CaCuVO4(OH) (P212121): theory against experiment

Density
- calculated, r2SCAN meta-GGA: 3.92 g/cm³
- lab: 3.75 g/cm³ (tangeite, measured specific gravity)
- lab: 3.82 g/cm³ (tangeite)